Calculated properties

When a two-atom system of uncharged Mg and Hf in free space (head-on impact, CM-frame energies, lowest electronic state obtained) is calculated with scalar-relativistic r²SCAN (remark: not checked against measurements; lacks spin-orbit coupling, which matters here), the distance of closest approach (at 1 eV) is 2.267 Å, the distance of closest approach (at 3 eV) is 2.008 Å, the distance of closest approach (at 10 eV) is 1.637 Å, the distance of closest approach (at 30 eV) is 1.320 Å and the distance of closest approach (at 100 eV) is 1.014 Å. When a two-atom system of uncharged P and Cr in free space (head-on impact, CM-frame energies, lowest electronic state obtained) is calculated with scalar-relativistic PBE0 (remark: not checked against measurements), the distance of closest approach (at 1000 eV) is 0.4537 Å and the distance of closest approach (at 3000 eV) is 0.2985 Å. When a two-atom system of uncharged Sb and Os in free space (head-on impact, CM-frame energies, lowest electronic state obtained) is calculated with scalar-relativistic PBE0 (remark: not checked against measurements), the distance of closest approach (at 1000 eV) is 0.752 Å and the distance of closest approach (at 3000 eV) is 0.554 Å. When a two-atom system of uncharged Na and Pt in free space (head-on impact, CM-frame energies, lowest electronic state obtained) is calculated with scalar-relativistic ωB97M-V (remark: not checked against measurements), the distance of closest approach (at 300 eV) is 0.764 Å, the distance of closest approach (at 1000 eV) is 0.539 Å and the distance of closest approach (at 3000 eV) is 0.371 Å. When an isolated pair of neutral H and Os atoms (lowest electronic state found, head-on collision, by centre-of-mass energy) is calculated with scalar-relativistic CCSD(T) (remark: not checked against measurements; lacks spin-orbit coupling, which matters here), the distance of closest approach (at 1 eV) is 1.142 Å, the distance of closest approach (at 3 eV) is 1.074 Å, the distance of closest approach (at 10 eV) is 0.933 Å, the distance of closest approach (at 30 eV) is 0.754 Å and the distance of closest approach (at 100 eV) is 0.544 Å. We ran scalar-relativistic LDA on a two-atom system of uncharged Si and Pt in free space (head-on impact, CM-frame energies, lowest electronic state obtained) (remark: not checked against measurements; lacks spin-orbit coupling, which matters here) and found that its distance of closest approach (at 1 eV) is 1.553 Å, its distance of closest approach (at 3 eV) is 1.515 Å, its distance of closest approach (at 10 eV) is 1.416 Å, its distance of closest approach (at 30 eV) is 1.258 Å, its distance of closest approach (at 100 eV) is 1.032 Å and its distance of closest approach (at 300 eV) is 0.806 Å. When a two-atom system of uncharged H and Kr in free space (head-on impact, CM-frame energies, lowest electronic state obtained) is calculated with scalar-relativistic MP2 (remark: not checked against measurements), the distance of closest approach (at 1 eV) is 1.783 Å, the distance of closest approach (at 3 eV) is 1.378 Å, the distance of closest approach (at 10 eV) is 0.989 Å, the distance of closest approach (at 30 eV) is 0.734 Å, the distance of closest approach (at 100 eV) is 0.4925 Å and the distance of closest approach (at 300 eV) is 0.3063 Å. When a two-atom system of uncharged Ni and Pd in free space (head-on impact, CM-frame energies, lowest electronic state obtained) is calculated with scalar-relativistic PBE0 (remark: not checked against measurements), the distance of closest approach (at 1000 eV) is 0.607 Å and the distance of closest approach (at 3000 eV) is 0.4353 Å. When a two-atom system of uncharged C and Kr in free space (head-on impact, CM-frame energies, lowest electronic state obtained) is calculated with scalar-relativistic Hartree-Fock (remark: not checked against measurements), the distance of closest approach (at 1 eV) is 2.098 Å, the distance of closest approach (at 3 eV) is 1.708 Å, the distance of closest approach (at 10 eV) is 1.358 Å, the distance of closest approach (at 30 eV) is 1.100 Å, the distance of closest approach (at 100 eV) is 0.836 Å and the distance of closest approach (at 300 eV) is 0.594 Å. When an isolated pair of neutral O and P atoms (lowest electronic state found, head-on collision, by centre-of-mass energy) is calculated with scalar-relativistic MP2 (remark: not checked against measurements), the distance of closest approach (at 1000 eV) is 0.3243 Å and the distance of closest approach (at 3000 eV) is 0.194 Å. We ran scalar-relativistic Hartree-Fock on a two-atom system of uncharged Te and La in free space (head-on impact, CM-frame energies, lowest electronic state obtained) (remark: not checked against measurements) and found that its distance of closest approach (at 1 eV) is 2.252 Å, its distance of closest approach (at 3 eV) is 2.162 Å, its distance of closest approach (at 10 eV) is 1.964 Å, its distance of closest approach (at 30 eV) is 1.692 Å, its distance of closest approach (at 100 eV) is 1.340 Å and its distance of closest approach (at 300 eV) is 1.032 Å. We ran scalar-relativistic LDA on a two-atom system of uncharged Al and Ag in free space (head-on impact, CM-frame energies, lowest electronic state obtained) (remark: not checked against measurements) and found that its distance of closest approach (at 1000 eV) is 0.524 Å and its distance of closest approach (at 3000 eV) is 0.3539 Å. We ran scalar-relativistic LDA on a two-atom system of uncharged Na and Au in free space (head-on impact, CM-frame energies, lowest electronic state obtained) (remark: not checked against measurements) and found that its distance of closest approach (at 1 eV) is 1.780 Å, its distance of closest approach (at 3 eV) is 1.686 Å, its distance of closest approach (at 10 eV) is 1.499 Å, its distance of closest approach (at 30 eV) is 1.275 Å, its distance of closest approach (at 100 eV) is 1.008 Å and its distance of closest approach (at 300 eV) is 0.769 Å. When an isolated pair of neutral Hf and Pb atoms (lowest electronic state found, head-on collision, by centre-of-mass energy) is calculated with scalar-relativistic ωB97M-V (remark: not checked against measurements; lacks spin-orbit coupling, which matters here), the distance of closest approach (at 1 eV) is 2.146 Å, the distance of closest approach (at 3 eV) is 2.034 Å, the distance of closest approach (at 10 eV) is 1.828 Å, the distance of closest approach (at 30 eV) is 1.584 Å and the distance of closest approach (at 100 eV) is 1.287 Å. When a two-atom system of uncharged Hf and Bi in free space (head-on impact, CM-frame energies, lowest electronic state obtained) is calculated with scalar-relativistic Hartree-Fock (remark: not checked against measurements; lacks spin-orbit coupling, which matters here), the distance of closest approach (at 3 eV) is 2.179 Å, the distance of closest approach (at 10 eV) is 1.916 Å, the distance of closest approach (at 30 eV) is 1.631 Å and the distance of closest approach (at 100 eV) is 1.308 Å. We ran scalar-relativistic MP2 on a two-atom system of uncharged O and W in free space (head-on impact, CM-frame energies, lowest electronic state obtained) (remark: not checked against measurements) and found that its distance of closest approach (at 300 eV) is 0.674 Å, its distance of closest approach (at 1000 eV) is 0.4767 Å and its distance of closest approach (at 3000 eV) is 0.3247 Å.